gas-phase protolysis Ti(N(CH3)2)4 + (CH3)2NNH2 → Ti(CH3N(CH3)NH)(N(CH3)2)3 + HN(CH3)2
functional: PW6B95-D3(BJ)//ωB97X-D3(BJ)
remark: the same calculation in ωB97M-V missed its lab check on activation energies
298 K activation enthalpy for the singlet channel measured from the separated-reactant asymptote: 32.3 kJ mol⁻¹

second intermediate in the aqueous cleavage of the Si-H bond of Si(SiH3)2F-H (a cluster model of silicon) by NH2O⁻, 3 further explicit waters, etchant at 1 mol/L, associative path; at this point: adduct
functional: ωB97M-V/SMD//B3LYP-D4
Wiberg bond index of the Si–H bond to the leaving group: 0.76
IAO atomic charge at the Si centre: 0.97 e
charge of the departing H atom in the intrinsic atomic orbital basis: -0.28 e

amorphous Ga2O3 (a-Ga2O3), O atom (bonded to 3 Ga; 3.97 Å from the defect) at an O vacancy holding two H (charge +2; as one H on metal and a hydroxyl; the missing O was bonded to 3 Ga; nearest metals Ga at 1.8 Å, Ga at 1.8 Å, Ga at 2.3 Å, Ga at 2.9 Å and Ga at 3.3 Å)
functional: LAK on r²SCAN geometries
remark: such values missed their lab check; a learned potential made the glass
C_Q (e²qQ/h) of ¹⁷O: 5.76 MHz

wurtzite ZnO with La on 4.17% of the cation sites and compensating vacancies on 2.08% of the cation sites, stress-free, one quasi-random Zn45La2O48 cell, lowest unconstrained path found for polarization reversal in 48 formula units
functional: DFT-LDA
remark: not checked against measurements
ferroelectric switching barrier: 54.1 meV per formula unit